DFT results

## cubic Ca6NSSn2 (Fm-3m, No. 225)
r2SCAN+rVV10 results
R(450 nm): 31 %
R(550 nm): 37 %
R(633 nm): 32 %
R(650 nm): 30 %

## tetragonal NbPdW (P4/nmm, No. 129)
r2SCAN results
R(450 nm): 58 %
R(550 nm): 60 %
R(633 nm): 59 %
R(650 nm): 58 %

## ScZr2Ni9 (P4/mmm)
r2SCAN results
R(450 nm): 60 %
R(550 nm): 64 %
R(633 nm): 65 %
R(650 nm): 65 %

## tetragonal AgLa3 (P4/mmm, No. 123)
r2SCAN results
R(450 nm): 62 %
R(550 nm): 68 %
R(633 nm): 68 %
R(650 nm): 68 %

## monoclinic Ca4Ga2Si5 (P2/m, No. 10)
r2SCAN results
R(450 nm): 49 %
R(550 nm): 49 %
R(633 nm): 44 %
R(650 nm): 44 %

## hexagonal Ge3Ti5 (P63/mcm, No. 193)
r2SCAN results
R(450 nm): 46 %
R(550 nm): 53 %
R(633 nm): 55 %
R(650 nm): 55 %

## monoclinic N3Sc2Ti2 (C2/m, No. 12)
r2SCAN results
R(450 nm): 43 %
R(550 nm): 48 %
R(633 nm): 44 %
R(650 nm): 43 %

## orthorhombic AgAsMg (Pnma, No. 62)
r2SCAN results
R(450 nm): 52 %
R(550 nm): 46 %
R(633 nm): 45 %
R(650 nm): 45 %

## V6GaAs (Pm-3)
r2SCAN results
R(450 nm): 60 %
R(550 nm): 59 %
R(633 nm): 60 %
R(650 nm): 60 %

## TaCoAl5 (P4/mmm)
r2SCAN results
R(450 nm): 45 %
R(550 nm): 48 %
R(633 nm): 51 %
R(650 nm): 51 %

## monoclinic Li2MgO4Rh (P2/m, No. 10)
r2SCAN results
R(450 nm): 18 %
R(550 nm): 13 %
R(633 nm): 18 %
R(650 nm): 22 %

## tetragonal Co9NiV2 (P4/mmm, No. 123)
r2SCAN results
R(450 nm): 65 %
R(550 nm): 63 %
R(633 nm): 67 %
R(650 nm): 68 %